Simulation summary

CsGdSe<sub>2</sub> (space group R-3m, #166) / HSE12s / computed electronic band gap: 2.33 eV
Ta<sub>2</sub>CoAgCu<sub>4</sub> (space group P2<sub>1</sub>/m, #11), superlattice with 2/2 periodicity / r2SCAN meta-GGA / mass density: 12.00 g/cm³ / ⟨d<sub>NN</sub>⟩: 2.539 angstrom / unit-cell edge length a: 4.603 angstrom / b lattice parameter: 4.347 angstrom / length of lattice vector c: 10.83 angstrom / angle between the a and c axes of the conventional cell: 91.10 °
Y<sub>2</sub>CrFeIn (space group Pmmm, #47), superlattice with 1/1 periodicity / r2SCAN meta-GGA / average bond length from Cr to its 2 closest atoms: 2.108 angstrom
NbSeSH (space group P3m1, #156), superlattice with 3/3 periodicity / r²SCAN+D3(BJ) / bulk modulus K: 57 GPa
ZrTiO4 (space group Pmn21), 2 + 2 superlattice / r2SCAN meta-GGA / cell volume per atom: 12.8 A^3/atom
CuNiZn<sub>2</sub>Ge (space group P2/m, #10), superlattice with 1/1 periodicity / GGA-PBEsol / computed electronic band gap: 0.00 eV
Ti<sub>2</sub>MoCo (space group P4/mmm, #123) / MACE-MPA-0 (machine-learned potential) / bulk modulus K: 160 GPa
CsScTe<sub>2</sub> (space group R-3m, #166) / r²SCAN+D3(BJ) / harmonic mean of the directional hole effective masses: 0.319 m_e
Nb2Mo5W5 (space group P2/m), 1 + 1 superlattice / HSE06 hybrid DFT / cell volume per atom: 15.9 A^3/atom
Sc4BC (space group Imma), 1 + 1 superlattice / PET-MAD-S 1.6 (machine-learned potential) / cell volume per atom: 19.0 A^3/atom
Cd<sub>2</sub>HgSe<sub>2</sub>Te (space group Imm2, #44) / HSE06 hybrid DFT / harmonic mean of the directional hole effective masses: 0.163 m_e
SrNi3 (space group R-3m) / PET-OMat-S (machine-learned potential) / bulk modulus K: 73 GPa